First-principles data

Compound; Space group; System; Functional; Remark; Result
AlB2-type ScB2; P6/mmm, No. 191; -; DFT (LDA); -; density of states within about 0.4 eV of the Fermi level 0.299 states/eV per atom
ZrSnTe; P4/nmm; neutral Sn-on-Zr antisite, 24-atom cell; DFT-PBE; -; density of states within about 0.4 eV of the Fermi level 0.274 states/eV per atom
PtSeTe; P3m1, No. 156; -; PW91; -; density of states within about 0.4 eV of the Fermi level 0.320 states/eV per atom
Ag5Pb2O6; P-31m, No. 162; -; DFT-PBE; -; density of states within about 0.4 eV of the Fermi level 0.106 states/eV per atom
Ge2Si5C; Pmm2, No. 25; -; DFT-PBEsol; -; density of states within about 0.4 eV of the Fermi level 0.067 states/eV per atom
L10 PdPt; P4/mmm; neutral Pt-on-Pd antisite, 32-atom cell; DFT-PBE; doubtful; density of states within about 0.4 eV of the Fermi level 1.541 states/eV per atom
Mn2Co2N; Cmmm, No. 65; substitutional C on the N site, on 1 of 5 sublattice sites; DFT (LDA); -; "density of states within about 0.4 eV of the Fermi level 0.835 states/eV per atom; spin polarisation near the Fermi level 7.80 %; net spin moment of the cell 34.16 μB; largest spin moment on one atom 2.539 μB"
ZrTi2N3; I4/mmm, No. 139; neutral Ti-on-Zr antisite defect, 30 atoms per supercell; BLYP; -; density of states within about 0.4 eV of the Fermi level 0.423 states/eV per atom
Hf3InN4; Pm-3m, No. 221; -; DFT-PBEsol; -; density of states within about 0.4 eV of the Fermi level 0.275 states/eV per atom
D023 ZrAl3; -; substitutional Y on the Zr site, dopant: Y, 12.5%; DFT-PBEsol; -; density of states within about 0.4 eV of the Fermi level 0.263 states/eV per atom
Al2Cu; P-3m1, No. 164; neutral Cu self-interstitial, 27 atoms per supercell; PBE+D3(BJ); -; density of states within about 0.4 eV of the Fermi level 0.271 states/eV per atom
MgHfB4; Pmmm, No. 47; -; DFT (LDA); -; density of states within about 0.4 eV of the Fermi level 0.219 states/eV per atom